DFT results

According to r²SCAN+U+rVV10 shifted to the HSE06 gap, PbMn2I6 (space group C2/m) has an index of refraction at 589 nm along a principal axis tilted 30° from a of 2.34, a refractive index n_b at 589 nm of 2.41 and a principal index of refraction at λ = 589 nm with vibration direction 42° from c of 2.48.

At the r²SCAN+rVV10 shifted to the HSE06 gap level, K2MnSe2 (space group Ibam) shows a real part of the refractive index for E ∥ a at 589 nm of 2.10, a refractive index n_b at 589 nm of 2.09 and a RI at 589 nm (along c) of 2.22.

According to r²SCAN shifted to the HSE06 gap, edenharterite TlPbAs3S6 has a real part of the refractive index for E ∥ a at 589 nm of 3.19, a refractive index n_b at 589 nm of 3.23 and a RI at 589 nm (along c) of 2.95.

According to r²SCAN shifted to the HSE06 gap+SOC, Bi(SO3)F (space group P21/m, no. 11) has a refractive index nearly perpendicular to (100) at a wavelength of 589 nm of 1.81, a refractive index n_b at 589 nm of 1.96 and a principal index of refraction at λ = 589 nm with vibration direction 3° from c of 1.97.

According to r²SCAN shifted to the HSE06 gap, Ba2In2O5 (space group C2/m, no. 12) has a principal index of refraction at λ = 589 nm with vibration direction 36° from c of 1.97, a refractive index n_b at 589 nm of 2.01 and an index of refraction at 589 nm along a principal axis tilted 17° from a of 2.06.

In the lab, CuGaSe2 (I-42d) shows a refractive index of 2.7133 (single crystal, at 6000 nm, in the basal plane) and a refractive index of 2.9759 (at 800 nm, along c). At the r²SCAN shifted to the HSE06 gap level, chalcopyrite CuGaSe2 shows a refractive index for 589 nm light polarised normal to the c axis of 3.20 and a RI at 589 nm (along c) of 3.13.

At the r²SCAN+rVV10 shifted to the HSE06 gap level, Cs2RhOCl5 (space group Cmcm, no. 63) shows a real part of the refractive index for E ∥ a at 589 nm of 2.04, a refractive index n_b at 589 nm of 2.18 and a RI at 589 nm (along c) of 2.06.

According to r²SCAN shifted to the HSE06 gap, SrScO(AsO4) (space group C2/c) has a refractive index nearly perpendicular to (100) at a wavelength of 589 nm of 1.76, a refractive index n_b at 589 nm of 1.82 and a principal index of refraction at λ = 589 nm with vibration direction 5° from c of 1.90.

At the r²SCAN+U shifted to the HSE06 gap level, MnFeNb4O12 (space group P21, no. 4) shows a principal index of refraction at λ = 589 nm with vibration direction 3° from c of 2.35, a refractive index nearly perpendicular to (100) at a wavelength of 589 nm of 2.45 and a refractive index n_b at 589 nm of 2.48.

According to r²SCAN+rVV10 shifted to the HSE06 gap, NH4PbI3 (space group Pnma, no. 62) has a real part of the refractive index for E ∥ a at 589 nm of 2.35, a refractive index n_b at 589 nm of 2.42 and a RI at 589 nm (along c) of 2.36.

At the r²SCAN shifted to the HSE06 gap level, BaAs2O6 (space group P-31m, no. 162) shows a refractive index for 589 nm light polarised normal to the c axis of 1.83 and a RI at 589 nm (along c) of 1.81.

At the r²SCAN+rVV10 shifted to the HSE06 gap level, Tl2PaU2S6 (space group C2/m) shows an index of refraction at 589 nm along a principal axis tilted 4° from a of 1.83, a refractive index n_b at 589 nm of 1.95 and a refractive index at 589 nm approximately along c* of 2.69.

At the r²SCAN shifted to the HSE06 gap level, K2Mg(NH2)4 (space group P21/c, no. 14) shows a real part of the refractive index for E ∥ a at 589 nm of 1.58, a refractive index n_b at 589 nm of 1.62 and a refractive index n for 589 nm light polarised normal to (001) of 1.63.

At the r²SCAN+rVV10 shifted to the HSE06 gap level, Tl2Ti(BO3)2 (space group R-3m, no. 166) shows a refractive index for 589 nm light polarised normal to the c axis of 2.27 and a RI at 589 nm (along c) of 2.14.

At the r²SCAN+U shifted to the HSE06 gap level, NiPdPt2O6 (space group Cmmm) shows a real part of the refractive index for E ∥ a at 589 nm of 2.94, a refractive index n_b at 589 nm of 3.01 and a RI at 589 nm (along c) of 3.23.

According to r²SCAN shifted to the HSE06 gap, Sc3(SeO3)4F (space group P63) has a refractive index for 589 nm light polarised normal to the c axis of 1.90 and a RI at 589 nm (along c) of 1.94.

According to r²SCAN+rVV10 shifted to the HSE06 gap, ScSbSe3 (space group R3m, no. 160) has a refractive index for 589 nm light polarised normal to the c axis of 4.63 and a RI at 589 nm (along c) of 4.31.

According to r²SCAN+rVV10 shifted to the HSE06 gap, C10H10N2 (space group P21, no. 4) has a refractive index n_b at 589 nm of 1.66, an index of refraction at 589 nm along a principal axis tilted 32° from a of 1.72 and a principal index of refraction at λ = 589 nm with vibration direction 32° from c of 2.31.

At the r²SCAN shifted to the HSE06 gap level, YSe3O9 (space group Cc, no. 9) shows an index of refraction at 589 nm along a principal axis tilted 6° from a of 1.82, a refractive index at 589 nm approximately along c* of 2.13 and a refractive index n_b at 589 nm of 2.76.

According to r²SCAN+rVV10 shifted to the HSE06 gap, Cs2CuAuCl6 (space group I4/mmm) has a refractive index for 589 nm light polarised normal to the c axis of 0.95 and a RI at 589 nm (along c) of 2.01.

At the r²SCAN+rVV10 shifted to the HSE06 gap level, K2TiTeS2 (space group Cmcm, no. 63) shows a real part of the refractive index for E ∥ a at 589 nm of 2.58, a refractive index n_b at 589 nm of 3.32 and a RI at 589 nm (along c) of 3.99.

At the r²SCAN+rVV10 shifted to the HSE06 gap level, K2Bi2SnS6 (space group C2/m, no. 12) shows a refractive index n for 589 nm light polarised normal to (001) of 2.58, a refractive index n_b at 589 nm of 2.97 and a real part of the refractive index for E ∥ a at 589 nm of 3.00.

At the r²SCAN shifted to the HSE06 gap+SOC level, SbH (space group C2/m, no. 12) shows a refractive index n for 589 nm light polarised normal to (001) of 2.42, a refractive index n_b at 589 nm of 4.02 and a real part of the refractive index for E ∥ a at 589 nm of 4.05.

According to r²SCAN+U shifted to the HSE06 gap, KFe(NO3)(PO4) (space group P-1, no. 2) has a n(589 nm) at 11° from the b axis of 1.65, an index of refraction at 589 nm along a principal axis tilted 15° from a of 1.74 and a refractive index at 589 nm approximately along c* of 1.77.

According to r²SCAN+rVV10 shifted to the HSE06 gap, Ca3Te2S (space group P-3m1) has a refractive index for 589 nm light polarised normal to the c axis of 2.51 and a RI at 589 nm (along c) of 2.52.

At the r²SCAN shifted to the HSE06 gap level, BaZnB2O5 (space group C2, no. 5) shows a principal index of refraction at λ = 589 nm with vibration direction 29° from c of 1.64, an index of refraction at 589 nm along a principal axis tilted 20° from a of 1.70 and a refractive index n_b at 589 nm of 1.71.

According to r²SCAN+U shifted to the HSE06 gap, CrTcO4Cl (space group P-1) has a principal index of refraction at λ = 589 nm with vibration direction 27° from c of 2.57, a n(589 nm) at 6° from the b axis of 2.82 and an index of refraction at 589 nm along a principal axis tilted 33° from a of 3.42.

At the r²SCAN shifted to the HSE06 gap level, Hf3Pd4Bi4 (space group I-42m) shows a refractive index for 589 nm light polarised normal to the c axis of 5.14 and a RI at 589 nm (along c) of 4.99.

At the r²SCAN+rVV10 shifted to the HSE06 gap level, ZrBr2 (space group R3m, no. 160) shows a refractive index for 589 nm light polarised normal to the c axis of 5.11 and a RI at 589 nm (along c) of 2.64.

According to r²SCAN shifted to the HSE06 gap, Na6BaO4 (space group P42/nmc, no. 137) has a refractive index for 589 nm light polarised normal to the c axis of 1.77 and a RI at 589 nm (along c) of 1.75.

According to r²SCAN shifted to the HSE06 gap, ordered Cd0.5Zn0.5S (space group Pmn21, no. 31) has a real part of the refractive index for E ∥ a at 589 nm of 2.40, a refractive index n_b at 589 nm of 2.43 and a RI at 589 nm (along c) of 2.41.

At the r²SCAN+rVV10 shifted to the HSE06 gap level, Cs2TeI2Cl4 (space group I4/mmm, no. 139) shows a refractive index for 589 nm light polarised normal to the c axis of 2.22 and a RI at 589 nm (along c) of 3.21.